DFT results

Within transition-state theory on rev-vdW-DF2//r²SCAN+rVV10, the reaction O-H* + Ru(EtCp)2 → O-Ru(EtCp)* + EtCpH (Ru(EtCp)2 = bis(ethylcyclopentadienyl)ruthenium) at a full inhibitor layer of (diethylamino)trimethylsilane (bound by SiMe3(NEt2) + H* → SiC3H9* + C4H11N; 0.7 per nm²) on methylated amorphous SiO2 (a model of SiOCH), with 2.8 Si-CH3 and 1.4 OH per nm² (1.45 nm² cell, gas at 10 Pa) (remark: not checked against measurements; one patch of a glass that a learned potential made; the slab may have a lower form; with estimated vibrations) is found to have a log10 of the site-normalized net reaction rate in s⁻¹ at 150 °C, with competing channels neglected of -23.9, a log10 of the site-normalized net reaction rate in s⁻¹ at 250 °C, with competing channels neglected of -18.7 and a log10 of the site-normalized net reaction rate in s⁻¹ at 350 °C, with competing channels neglected of -15.6.